Calculated properties

beta-Si<sub>3</sub>N<sub>4</sub>, complex formed by Hf at the Si position and a vacant N site, 3-coordinate N site, mean N–Si bond length 1.73 Å, spin-only moments 1 μB (charge 0) and 0 μB (charge -1) | r²SCAN (remark: such energies were too low in their lab check) | vertical photoluminescence energy for electron capture at charge 0 1.86 eV | E<sub>abs</sub> for electron photoemission to the conduction band from q = -1 (vertical) 3.31 eV | vertical transition energy for radiative hole capture, initial charge state -1 1.68 eV | vertical optical transition energy for hole ionization at q = 0 3.13 eV
rutile GeO<sub>2</sub>, Au at the Ge position, N↑ − N↓ equivalent to 0 μB at q = +1 and 1 μB at q = 0, higher-lying local minimum at q = 0 | r²SCAN (remark: such energies were too low in their lab check) | vertical photoluminescence energy for electron capture at charge +1 0.26 eV | E<sub>abs</sub> for electron photoemission to the conduction band from q = 0 (vertical) 2.24 eV | vertical transition energy for radiative hole capture, initial charge state 0 0.26 eV | vertical optical transition energy for hole ionization at q = +1 2.24 eV
cubic InP [F-43m, no. 216], Cu at the In position, N↑ − N↓ equivalent to 1 μB at q = -1 and 0 μB at q = -2 | DD-r2SCAN (remark: such values missed their lab check) | vertical photoluminescence energy for electron capture at charge -1 0.61 eV | E<sub>abs</sub> for electron photoemission to the conduction band from q = -2 (vertical) 0.85 eV | vertical transition energy for radiative hole capture, initial charge state -2 0.63 eV | vertical optical transition energy for hole ionization at q = -1 0.87 eV
monoclinic ZrO<sub>2</sub> [P2<sub>1</sub>/c, no. 14], As at the Zr position, N↑ − N↓ equivalent to 1 μB at q = -2 and 0 μB at q = -3 | HSE (remark: one charge is never the lowest (negative U); the same atoms are lower as another defect; the host also self-traps holes; such energies were too low in their lab check) | vertical transition energy for radiative hole capture, initial charge state -3 3.70 eV
wurtzite GaN [P6<sub>3</sub>mc, no. 186], complex formed by a F interstitial defect and a H interstitial defect, N↑ − N↓ equivalent to 1 μB at q = +1 and 0 μB at q = 0, higher-lying local minimum at q = 0 | HSE (remark: the same atoms are lower as another defect; such energies were too low in their lab check) | vertical photoluminescence energy for electron capture at charge +1 0.77 eV | vertical optical transition energy for hole ionization at q = +1 2.45 eV
monoclinic HfO<sub>2</sub>, complex formed by Ba at the Hf position and F at the O position, 3-coordinate O site, mean O–Hf bond length 2.08 Å, spin-only moments 1 μB (charge -2) and 0 μB (charge -3) | r²SCAN (remark: it has rearranged away from the named sites; one charge is never the lowest (negative U); one charge would lose its carrier to a band; the host also self-traps holes; such energies were too low in their lab check) | vertical transition energy for radiative hole capture, initial charge state -3 3.91 eV
rutile TiO<sub>2</sub> [P4<sub>2</sub>/mnm, no. 136], Cr at the Ti position, N↑ − N↓ equivalent to 2 μB at q = 0 and 3 μB at q = -1 | HSE (remark: depends on the cell's size; such energies were too low in their lab check) | vertical photoluminescence energy for electron capture at charge 0 1.26 eV | E<sub>abs</sub> for electron photoemission to the conduction band from q = -1 (vertical) 3.32 eV
zinc-blende GaP [F-43m], Ag on Ga's site, net spin 3 μB at charge +1 and 2 μB at charge 0 | HISS (remark: the spin is unsure; such values missed their lab check) | vertical photoluminescence energy for electron capture at charge +1 2.25 eV | vertical optical transition energy for hole ionization at q = +1 0.29 eV